DFT results

Compound & Symmetry & System & Theory & Remark & Result \\
\hline
hexagonal silicon carbide (SiC) & P6$_3$mc, #186 & hexagonal wurtzite, tensile loading parallel to [2$\bar{1}$$\bar{1}$0], cell otherwise free to deform & DFT-r2SCAN & - & strain energy at 1% tensile strain 1.6 meV per atom; strain energy at 2.5% tensile strain 9.8 meV per atom; strain energy at 5% tensile strain 37.5 meV per atom; strain energy at 7.5% tensile strain 80.4 meV per atom; strain energy at 10% tensile strain 136.3 meV per atom; strain energy at 12.5% tensile strain 202.9 meV per atom \\
the gas-phase abstraction GeH4 + O → GeH3 + OH & - & - & ωB97X-D3(BJ) & - & R_Ge–H (reacting bond in reactant 1) 1.53 Å; Ge-H Mayer BO (reacting bond, reactant 1) 0.96; Hirshfeld atomic charge on germanium in reactant 1 0.24 e \\
glassy La$_2$Hf$_2$O$_7$ & - & reaction Hf-O + H2 → Hf-H + H-O of one molecule with one Hf-O bond, at one 2.15 Å bond picked for a low transition state and for a low product, with the attacked Hf bonded to 6 O, and the leaving O to 2 Hf and 2 La at angles of 90°, 123° and 126° to the bond & rev-vdW-DF2 on r2SCAN+rVV10 geometries & barely checked against measurements; a learned potential made the glass; other bonds change too; probably about 0.2 eV too low, to judge by coupled cluster on molecules; the search is unsure in glasses with a metal; the energy may include a settling of the glass & energy of the transition state with respect to the separated reactants (free molecule and glass) 0.61 eV \\
reactant complex of the gas-phase silylation Co(tmeda)Cl2 + SiHCl3 → Co(SiCl3)(tmeda)Cl + HCl & - & quartet; tmeda: tetramethylethylenediamine & PBE0-D3(BJ)//ωB97X-D3(BJ) & not checked against measurements & ΔH(298 K) relative to separated reactants -22.2 kJ mol⁻¹ \\
cubic boron nitride & - & $\mathrm{S_{N}}$-$\mathrm{C_{B}}$ pair, charge +1, spin 1/2, about C3v symmetry, nucleus: S with 3 B at 1.77 Å and 1 C at 1.99 Å, part of the defect, 1.99 Å from the atom with the most spin & PBEsol on HSE06 geometries & the isotropic part lacks core polarization & isotropic ³³S hyperfine constant 147 MHz; dipolar part T of the ³³S hyperfine tensor (A∥ = A$_{iso}$ + 2T) 14.6 MHz \\
the reaction SiN(CH3)2* + H* → HN(CH3)2* + Si* on Co/Si-terminated CoSi2(110) & - & - & rev-vdW-DF2 & this method missed its lab check; the saddle is only one stage's, and another may be higher; DFT didn't follow the whole path & activation energy relative to the separately adsorbed reactants 1.19 eV \\
amorphous Ga-Zn mixed oxide with a molar Ga-to-Zn ratio of 1:5 & - & Zn atom (bonded to 4 O; 3.59 Å from the defect) at an O vacancy (charge 0; the missing O was bonded to 4 Zn; nearest metals Zn at 1.5 Å, Zn at 1.7 Å, Zn at 2.4 Å, Zn at 2.9 Å and Zn at 3.0 Å) & LAK on r2SCAN geometries & such values missed their lab check; a learned potential made the glass; includes a lasting rearrangement of the glass & ⁶⁷Zn C_Q -13.4 MHz \\
amorphous Si$_2$N$_2$O terminated with 1.7 NH$_2$, 3.4 OH and 3.4 NH per nm² & - & surface O atom (bonded to Si, and to Al of the adsorbate; accepting an H bond from N; 0.4 Å below the adsorbate-free surface's top heavy atom) beside intact adsorbed AlCl3, areal coverage of 0.85 per square nanometer & r2SCAN on r2SCAN+rVV10 geometries & one small patch, and a learned potential made the glass; the surface is metastable, as it has a lower form; a bond of the surface opens & net Bader charge of the oxygen atom in the ground state -1.62 e; QTAIM charge of O in the presence of the core hole, including the hole's charge -0.91 e \\
α-cristobalite SiO2(101) with 4.9 single silanols per nm² & - & etch step (*O)3SiCl + HCl(g) + H2O(g) → (*O)2SiCl2 + *OH + H2O(g) (HCl breaking the Si-O back bond, with H2O as the proton's relay), 1.63 nm² cell & r2SCAN+rVV10 & this method missed its lab check on barriers; a higher saddle may lie on the way; a lower path may exist; a proton is already shared or passed in the adsorbed state & reaction barrier measured from the adsorbed initial state 2.23 eV \\
amorphous In-Ga-Zn oxide (In:Ga:Zn = 4:1:1) & - & O atom (bonded to 2 In and 1 Ga; 4.00 Å from the defect) at an O vacancy holding one H (charge -1; as H on metal; the missing O was bonded to 4 In; nearest metals In at 1.9 Å, In at 1.9 Å, In at 2.2 Å, In at 2.7 Å and In at 3.9 Å) & HSE06 on r2SCAN geometries & such values missed their lab check; a learned potential made the glass; it may ionize in a larger cell; metals trap two of the electrons, and in HSE06 such forms are almost never as stable as charge +1 & ¹⁷O QCC (C_Q) 3.32 MHz \\
glassy Ta$_2$O$_5$ & - & one triplet O2 molecule, most favorable site in one cell, center to nearest glass atom 3.24 Å before insertion, shortest contact after insertion 2.95 Å for O–O, no thermal motion & r2SCAN+rVV10 & a learned potential made the glass; the search can miss sites where the gas takes an electron or reacts & atoms-in-molecules (AIM) net molecular charge -0.02 e; ratio of the molecule's spin magnetic moment to its gas-phase value 0.99; molecular bond length 1.225 Å; largest atomic displacement u$_{max}$ (glass atoms only) 0.03 Å; glass deformation energy E$_{def}$ 0.00 eV \\
rhombohedral LaAlO3 & R-3c & Hf on Al's site, in its lowest form at each charge & DFT-HSE06 & rough, as the host's stress is far from linear; not checked against measurements & ΔV$_{rel}$ (q = +1, E$_F$ = E$_V$) 16.1 Å3; relaxation volume ΔV$_{rel}$ of the +1 charge state, Fermi energy at the conduction band edge 14.6 Å3; gradient of formation energy against tensile biaxial strain, (001) plane, charge +1, p-type limit (E$_F$ at VBM) -331 meV/%; formation energy change per unit tensile strain under [100] uniaxial stress, q = +1, E$_F$ at the valence band maximum -73 meV/% \\
cyclo[C(CH)CHCHCHCH] adsorbed on Hf/N-terminated HfN(100) & - & - & rev-vdW-DF2 & - & minimum adsorbate–surface C–Hf distance 2.28 Å; r$_{max}$(C–C), adsorbate-internal bonds 1.47 Å \\
a single Sb adatom at a close-packed step of Ni(100) & - & - & transition-state theory on r2SCAN+rVV10 with RPBE's prefactor & this method missed its lab check on barriers & hop frequency per pathway along the bottom of the step at 25 °C 23000 s⁻¹; hop frequency per pathway along the bottom of the step at 100 °C 940000 s⁻¹; hop frequency per pathway along the bottom of the step at 250 °C 6.5e+07 s⁻¹; hop frequency per pathway along the bottom of the step at 400 °C 6.8e+08 s⁻¹ \\
glassy InGaZnO$_4$ & - & reaction In-O + HBr → In-Br + H-O of one molecule with one In-O bond, one typical site with d(In–O) = 2.19 Å, CN(attacked In) = 6 O, CN(leaving O) = 4 In, ∠In–O–In = 108°, 112° and 139° to this bond & r2SCAN+rVV10 & a learned potential made the glass; other bonds change too; the molecule falls apart with no barrier; the attacked bond doesn't fully break & ZPE-corrected minus uncorrected reaction energy (both measured from the free gas and the empty glass) 0.17 eV \\
fluorinated m-HfO$_2$(001) with 7.6 bridging F/nm² & - & F atom (bonded to Mo; F-Mo 1.83 Å) of intact adsorbed MoF6, areal coverage of 0.95 per square nanometer & HSE06 ΔSCF on r2SCAN+rVV10 geometries & its lab check passed, but had no case like this; one of several forms of this termination; the surface is metastable, as it has a lower form; partly dissociated, with a bond stretched by over 18%; at best metastable, as a reacted form is lower; less sure, as electrons probably drifted into a level that the hole pulls down & binding energy E$_b$ of the fluorine 1s level with respect to the vacuum level of the surface without adsorbates (calibrated to one measured line) 691.17 eV \\